Calculated properties

AlN in P63mc, ordered alloy with Ga on 1 of 2 Al sites, wurtzite structure, neutral AlGaN2 cell of symmetry P3m1, Ga fills whole (0001) planes, in tension along [0001], other stresses relaxed by HSE06 on r2SCAN geometries (remark: not checked against measurements; earlier instabilities weren't tested) → ideal tensile strength estimated at the r2SCAN peak strain 38.3 GPa